crystal  case  functional  electron affinity (EA) [eV]
ScTeCl  sheet, +2% uniaxial strain along a shortest lattice vector  DFT-PBEsol  4.96